formula & symmetry & functional & average DOS within approximately ±0.2 eV of the Fermi level [states/eV per atom] \\
\hline
Au₃Ga₂B & Pmm2, No. 25 & DFT-LDA & 0.309 \\